- BiInSe3, free-standing 2D crystal, biaxially strained in plane by +1.6%: r²SCAN (remark: doubtful) E_vac − E_VBM 6.46 eV
- CaHI, free-standing 2D crystal: PBE+SOC E_vac − E_VBM 6.23 eV
- WMoTe4, sheet: PBE E_vac − E_VBM 4.77 eV
- MgI2, sheet: AM05 E_vac − E_VBM 6.37 eV
- H2ZnO2, free-standing 2D crystal, biaxially strained in plane by +1%: PBE+D3 E_vac − E_VBM 4.15 eV
- ZrSnS4, sheet: PBE E_vac − E_VBM 6.58 eV
- BiSb5Se3Te6, free-standing 2D crystal: PBE0@PBE E_vac − E_VBM 5.40 eV
- W2S3Se, sheet, -1.5% uniaxial strain along a shortest lattice vector: r²SCAN (remark: doubtful) E_vac − E_VBM 5.46 eV
- TiNBr, sheet: r²SCAN E_vac − E_VBM 6.64 eV
- Sc6SSe4Te4, free-standing 2D crystal: LAK (remark: doubtful) E_vac − E_VBM 5.76 eV
- PbSe, free-standing 2D crystal: HSE06@PBE E_vac − E_VBM 4.81 eV
- SnPtSe4, sheet, +1.5% biaxial strain in its plane: r²SCAN E_vac − E_VBM 5.94 eV
- MoSe2, free-standing 2D crystal, biaxially strained in plane by +1%: revPBE E_vac − E_VBM 5.29 eV
- GeTaVS6, free-standing 2D crystal, +6% in-plane uniaxial strain perpendicular to the shortest lattice vector: SCAN E_vac − E_VBM 5.72 eV
- PbTiCl3I3, free-standing 2D crystal, biaxially strained in plane by +0.8%: HSEsol E_vac − E_VBM 7.07 eV
- BiSbSe3, free-standing 2D crystal, biaxially strained in plane by +0.75%: LDA E_vac − E_VBM 5.86 eV